First-principles data

Compound; Space group; Theory; Remark; Formation energy [eV/atom]
ZnLi2GeTe4; I-42m, no. 121; rev-vdW-DF2; -; -0.48
PtTi2ScN; I4/mcm, no. 140; DFT (r2SCAN); -; -1.45
ilmenite-type MnGeO3; R-3, no. 148; DFT (PBEsol); -; -1.59
Ga4AlP4As; Imm2; DFT (LDA); -; -0.42
Sn3Pd6Sr2Ba; C2/m, no. 12; DFT (PBEsol); -; -0.70
Al2Ir; Fm-3m, no. 225; DFT (r2SCAN); -; -0.78
BaSr3Cl4F4; I4mm; hybrid DFT (HSE06); -; -3.29
WNb2Rh3; P4/mmm; hybrid DFT (HSE06); -; -0.43
ordered Mo0.75W0.25C; Cm, no. 8; PET-OMat-S (machine-learned potential); -; 0.24
PtLuP; P-6m2, no. 187; PET-OMAD-S (machine-learned potential); -; -1.29
V2RbCsN4; F-43m, no. 216; DFT (PBEsol); -; -0.87
CdSiN2; I-42d, no. 122; MACE-MPA-0+D3(BJ) (machine-learned potential); -; -0.71
GaInKNaF6; F-43m, no. 216; MS1; -; -2.54
VK2Cl3F; Immm, no. 71; r2SCAN+D3(BJ)-ATM; not the ground state; -2.33
TlNaSe2; P-6m2, no. 187; hybrid DFT (HSE06); doubtful: it includes the strain energy of another functional's geometry; -0.60
ordered In0.4Ga0.6Sb; R3m, no. 160; PET-OMAD-S (machine-learned potential); -; -0.09
Ni2ZrSc; Amm2, no. 38; DFT (PBEsol); -; -0.48
ThLiNS; R-3m, no. 166; DFT (PBEsol); -; -1.81
Ca3Cu2O5; Immm; BLYP; -; -2.19
AlCa3O; Pm-3m, no. 221; hybrid DFT (HSE06); -; -1.29
Be4SO7; F-43m; DFT (LDA); -; -2.29
Ti2Nb3; R-3m; hybrid DFT (HSE06); doubtful: it includes the strain energy of another functional's geometry; 0.06
LuCaS2; P63/mmc, no. 194; PET-OMAD-S (machine-learned potential); -; -1.93
Bi2SnPd; Cmmm, no. 65; r2SCAN+SOC; -; 0.02